Simulation summary

When the reaction N-H* + SiMe3(NMe2) → N-SiMe3* + HNMe2 (SiMe3(NMe2) = (dimethylamino)trimethylsilane) on α-cristobalite SiO$_2$(101) surface with 4.9 NH$_2$ groups per nm² (10 Pa gas pressure, 1.63 nm² cell) is calculated with transition-state theory on r2SCAN+rVV10 (remark: not checked against measurements; the slab has a lower form; the surface is metastable, as it has a lower form), the k$_B$ T² d ln k$_{des}$/dT for the gaseous product at 250 °C is 0.31 eV, the log10 of the attempt frequency for desorption of the volatile product in s⁻¹ at 250 °C is 16.0 and the log10 k$_{des}$ (k$_{des}$ in s⁻¹) for the gaseous product at 250 °C is 13.0.